{"formula": "low-density a-InGaZnO₄ model with ρ = 5.24 g·cm⁻³", "case": "O atom (bonded to 3 Zn; 2.99 Å from the defect) at an O vacancy (charge +2; the missing O was bonded to 1 In, 1 Ga and 1 Zn; nearest metals In at 2.2 Å, Zn at 2.7 Å, Ga at 2.8 Å, Zn at 3.0 Å and Zn at 3.2 Å)", "xc": "r2SCAN meta-GGA", "remark": "such values missed their lab check; a learned potential made the glass", "NQCC C_Q for ¹⁷O [MHz]": 4.03, "η (EFG)": 0.54}
{"formula": "non-crystalline In-Zn oxide of metal composition In:Zn = 1:2", "case": "O atom (bonded to 4 Zn; 3.83 Å from the defect) at interstitial H (charge -1; as a hydroxyl; nearest metals Zn at 2.4 Å, In at 2.4 Å, In at 2.8 Å, Zn at 3.0 Å and In at 3.0 Å)", "xc": "HSE06 on r2SCAN geometries", "remark": "such values missed their lab check; a learned potential made the glass; it may ionize in a larger cell; metals trap two of the electrons, and in HSE06 such forms are almost never as stable as charge +1", "NQCC C_Q for ¹⁷O [MHz]": 3.92}
{"formula": "amorphous form of Ga₂O₃", "case": "O atom (bonded to 3 Ga; 3.20 Å from the defect) at an O vacancy holding one H (charge +1; as H on metal; the missing O was bonded to 3 Ga; nearest metals Ga at 1.7 Å, Ga at 2.5 Å, Ga at 2.6 Å, Ga at 3.6 Å and Ga at 3.6 Å)", "xc": "r2SCAN meta-GGA", "remark": "such values missed their lab check; a learned potential made the glass; includes a lasting rearrangement of the glass", "NQCC C_Q for ¹⁷O [MHz]": 5.94, "η (EFG)": 0.60}
{"formula": "amorphous In-Ga-Zn oxide (In:Ga:Zn = 3:1:2)", "case": "O atom (bonded to 2 In and 2 Zn; 3.30 Å from the defect) at an O vacancy (charge 0; the missing O was bonded to 1 In, 1 Ga and 2 Zn; nearest metals In at 1.4 Å, Zn at 1.8 Å, Zn at 2.6 Å, Ga at 3.0 Å and Ga at 3.6 Å)", "xc": "LAK on r2SCAN geometries", "remark": "such values missed their lab check; a learned potential made the glass", "NQCC C_Q for ¹⁷O [MHz]": -1.85}
{"formula": "amorphous oxide with a metal composition of In:Ga:Zn = 1:3:2", "case": "O atom (bonded to 1 In and 2 Ga; 3.39 Å from the defect) at an O vacancy (charge 0; the missing O was bonded to 3 Ga; nearest metals Ga at 1.4 Å, Ga at 1.7 Å, Ga at 1.9 Å, Zn at 3.5 Å and Zn at 3.5 Å)", "xc": "r2SCAN meta-GGA", "remark": "such values missed their lab check; a learned potential made the glass; the sign means little, as η is near 1", "NQCC C_Q for ¹⁷O [MHz]": -3.54, "η (EFG)": 0.98}
{"formula": "amorphous oxide with a metal composition of In:Ga:Zn = 4:2:3", "case": "O atom (of a hydroxyl; neighbours Ga at 1.93 Å (which has 4 O), In at 2.28 Å (6 O); H at 1.010 Å; 1.01 Å from the defect) at interstitial H (charge +1; as a hydroxyl; nearest metals Ga at 2.4 Å, In at 2.7 Å, Ga at 2.8 Å, In at 2.8 Å and In at 2.8 Å)", "xc": "HSE06 on r2SCAN geometries", "remark": "such values missed their lab check; a learned potential made the glass; the sign means little, as η is near 1", "NQCC C_Q for ¹⁷O [MHz]": 4.06, "η (EFG)": 0.99}
{"formula": "non-crystalline In-Zn oxide of metal composition In:Zn = 2:1", "case": "O atom (bonded to 4 In; 2.68 Å from the defect) at an O vacancy holding one H (charge +1; as H on metal; the missing O was bonded to 3 In; nearest metals In at 2.0 Å, In at 2.1 Å, In at 2.8 Å, In at 3.3 Å and In at 3.7 Å)", "xc": "HSE06 on r2SCAN geometries", "remark": "such values missed their lab check; a learned potential made the glass", "NQCC C_Q for ¹⁷O [MHz]": 1.92}
{"formula": "amorphous In-Zn oxide (In:Zn = 5:1)", "case": "O atom (bonded to 3 In and 1 Zn; 2.71 Å from the defect) at an O vacancy holding one H (charge -1; as H on metal; the missing O was bonded to 3 In; nearest metals In at 1.9 Å, In at 2.0 Å, In at 2.4 Å, In at 2.7 Å and Zn at 4.0 Å)", "xc": "r2SCAN meta-GGA", "remark": "such values missed their lab check; a learned potential made the glass; the structure isn't a minimum in HSE06; it may ionize in a larger cell; metals trap two of the electrons, and in HSE06 such forms are almost never as stable as charge +1", "NQCC C_Q for ¹⁷O [MHz]": 3.75, "η (EFG)": 0.54}
{"formula": "amorphous In2O3", "case": "O atom (bonded to 4 In at 2.07 to 2.21 Å), defect-free, quenched sample 1", "xc": "r2SCAN meta-GGA", "remark": "such values missed their lab check; a learned potential made the glass", "NQCC C_Q for ¹⁷O [MHz]": -1.57, "η (EFG)": 0.44}
{"formula": "amorphous Ga-Zn oxide (Ga:Zn = 1:1)", "case": "O atom (bonded to 2 Ga and 1 Zn; 3.38 Å from the defect) at interstitial H (charge +1; as a hydroxyl; nearest metals Ga at 2.4 Å, Ga at 2.5 Å, Ga at 2.5 Å, Zn at 2.6 Å and Zn at 2.7 Å)", "xc": "LAK on r2SCAN geometries", "remark": "such values missed their lab check; a learned potential made the glass", "NQCC C_Q for ¹⁷O [MHz]": -4.74}
{"formula": "non-crystalline In-Ga oxide of metal composition In:Ga = 1:5", "case": "O atom (bonded to 1 In and 2 Ga at 1.85 to 2.16 Å), undefected host, quenched structure no. 2", "xc": "HSE06 on r2SCAN geometries", "remark": "such values missed their lab check; a learned potential made the glass", "NQCC C_Q for ¹⁷O [MHz]": 5.86}
{"formula": "amorphous oxide with a metal composition of In:Ga:Zn = 3:2:1", "case": "O atom (bonded to 4 In; 3.84 Å from the defect) at interstitial H (charge -1; as H on metal; nearest metals In at 1.7 Å, Zn at 2.8 Å, In at 3.1 Å, Ga at 3.2 Å and Ga at 3.2 Å)", "xc": "r2SCAN meta-GGA", "remark": "such values missed their lab check; a learned potential made the glass; usually not the lowest form at this charge; the sign means little, as η is near 1", "NQCC C_Q for ¹⁷O [MHz]": -2.46, "η (EFG)": 0.92}
{"formula": "amorphous oxide with a metal composition of In:Ga:Zn = 3:1:1", "case": "O atom (bonded to 2 In, 1 Ga and 1 Zn; 2.84 Å from the defect) at interstitial H (charge -1; as H on metal; nearest metals In at 1.8 Å, Ga at 1.9 Å, In at 2.8 Å, In at 3.0 Å and In at 3.2 Å)", "xc": "LAK on r2SCAN geometries", "remark": "such values missed their lab check; a learned potential made the glass; usually not the lowest form at this charge", "NQCC C_Q for ¹⁷O [MHz]": -2.23}
{"formula": "amorphous In-Ga-Zn oxide (In:Ga:Zn = 1:1:4)", "case": "O atom (bonded to 1 Ga and 3 Zn; to 1 Ga and 2 Zn without the defect; 3.20 Å from the defect) at interstitial H (charge +1; as a hydroxyl; nearest metals Zn at 2.4 Å, Zn at 2.4 Å, Zn at 2.5 Å, Zn at 2.7 Å and Zn at 2.8 Å)", "xc": "r2SCAN meta-GGA", "remark": "such values missed their lab check; a learned potential made the glass", "NQCC C_Q for ¹⁷O [MHz]": -3.40, "η (EFG)": 0.84}
{"formula": "amorphous In-Ga-Zn oxide (In:Ga:Zn = 5:1:3)", "case": "O atom (bonded to 1 Ga and 2 Zn; 1.81 Å from the defect) at interstitial H (charge -1; as a hydroxyl; nearest metals Zn at 2.4 Å, Zn at 2.4 Å, In at 2.7 Å, In at 2.7 Å and Ga at 2.7 Å)", "xc": "HSE06 on r2SCAN geometries", "remark": "such values missed their lab check; a learned potential made the glass; it may ionize in a larger cell; metals trap two of the electrons, and in HSE06 such forms are almost never as stable as charge +1", "NQCC C_Q for ¹⁷O [MHz]": 4.94}
{"formula": "non-crystalline In-Ga oxide of metal composition In:Ga = 1:2", "case": "O atom (bonded to 3 Ga at 1.84 to 2.03 Å), undefected host, quenched structure no. 1", "xc": "r2SCAN meta-GGA", "remark": "such values missed their lab check; a learned potential made the glass", "NQCC C_Q for ¹⁷O [MHz]": 6.11, "η (EFG)": 0.32}
{"formula": "amorphous oxide with a metal composition of In:Ga:Zn = 1:3:6", "case": "O atom (neighbours Zn at 1.90 Å (which has 3 O), Zn at 1.96 Å (4 O), Zn at 1.97 Å (4 O), Zn at 2.00 Å (4 O); 2.68 Å from the defect) at an O vacancy (charge +2; the missing O was bonded to 1 In and 2 Zn; nearest metals In at 2.1 Å, Zn at 2.3 Å, Zn at 3.0 Å, Ga at 3.3 Å and Zn at 3.4 Å)", "xc": "HSE06 on r2SCAN geometries", "remark": "such values missed their lab check; a learned potential made the glass; the sign means little, as η is near 1", "NQCC C_Q for ¹⁷O [MHz]": 2.06, "η (EFG)": 0.99}
{"formula": "amorphous oxide with a metal composition of In:Ga:Zn = 1:1:2", "case": "O atom (bonded to 2 In and 2 Zn; 3.90 Å from the defect) at an O vacancy holding one H (charge +1; as H on metal; the missing O was bonded to 3 In and 1 Zn; nearest metals Zn at 1.9 Å, In at 2.2 Å, In at 2.3 Å, In at 2.7 Å and Zn at 3.6 Å)", "xc": "LAK on r2SCAN geometries", "remark": "such values missed their lab check; a learned potential made the glass; includes a lasting rearrangement of the glass; the sign means little, as η is near 1", "NQCC C_Q for ¹⁷O [MHz]": 1.52}
{"formula": "amorphous oxide with a metal composition of In:Ga:Zn = 2:2:1", "case": "O atom (bonded to 1 In, 1 Ga and 2 Zn at 1.87 to 2.33 Å), undefected host, quenched structure no. 6", "xc": "LAK on r2SCAN geometries", "remark": "such values missed their lab check; a learned potential made the glass", "NQCC C_Q for ¹⁷O [MHz]": 3.81}
{"formula": "amorphous In-Ga-Zn oxide (In:Ga:Zn = 2:1:1)", "case": "O atom (bonded to 2 In and 1 Zn; 2.95 Å from the defect) at an O vacancy holding one H (charge +1; as H on metal; the missing O was bonded to 3 In and 1 Zn; nearest metals In at 1.9 Å, In at 2.2 Å, In at 2.3 Å, Ga at 3.5 Å and Zn at 3.5 Å)", "xc": "r2SCAN meta-GGA", "remark": "such values missed their lab check; a learned potential made the glass; includes a lasting rearrangement of the glass", "NQCC C_Q for ¹⁷O [MHz]": 2.92, "η (EFG)": 0.64}
{"formula": "non-crystalline Ga-Zn oxide of metal composition Ga:Zn = 1:2", "case": "O atom (bonded to 1 Ga and 2 Zn; 3.21 Å from the defect) at an O vacancy (charge +2; the missing O was bonded to 4 Zn; nearest metals Zn at 2.1 Å, Zn at 2.4 Å, Zn at 2.5 Å, Zn at 2.9 Å and Ga at 3.0 Å)", "xc": "HSE06 on r2SCAN geometries", "remark": "such values missed their lab check; a learned potential made the glass; includes a lasting rearrangement of the glass", "NQCC C_Q for ¹⁷O [MHz]": 5.12}
{"formula": "amorphous oxide with a metal composition of In:Ga:Zn = 1:2:1", "case": "O atom (bonded to 2 Ga and 1 Zn; 3.07 Å from the defect) at interstitial H (charge +1; as a hydroxyl; nearest metals Zn at 2.4 Å, Zn at 2.5 Å, Zn at 2.7 Å, Ga at 3.1 Å and Ga at 3.1 Å)", "xc": "HSE06 on r2SCAN geometries", "remark": "such values missed their lab check; a learned potential made the glass", "NQCC C_Q for ¹⁷O [MHz]": 4.37}
{"formula": "amorphous Ga-Zn oxide (Ga:Zn = 2:1)", "case": "O atom (bonded to 3 Ga; 3.24 Å from the defect) at an O vacancy (charge 0; the missing O was bonded to 2 Ga and 1 Zn; nearest metals Ga at 1.5 Å, Ga at 1.7 Å, Zn at 2.2 Å, Ga at 3.2 Å and Ga at 3.3 Å)", "xc": "r2SCAN meta-GGA", "remark": "such values missed their lab check; a learned potential made the glass", "NQCC C_Q for ¹⁷O [MHz]": 5.54, "η (EFG)": 0.62}
{"formula": "non-crystalline In-Ga oxide of metal composition In:Ga = 2:1", "case": "O atom (bonded to 2 In and 1 Ga; 2.98 Å from the defect) at an O vacancy holding one H (charge +1; as H on metal; the missing O was bonded to 2 In and 1 Ga; nearest metals In at 1.9 Å, In at 2.1 Å, Ga at 2.6 Å, Ga at 3.1 Å and Ga at 3.3 Å)", "xc": "HSE06 on r2SCAN geometries", "remark": "such values missed their lab check; a learned potential made the glass", "NQCC C_Q for ¹⁷O [MHz]": 5.13}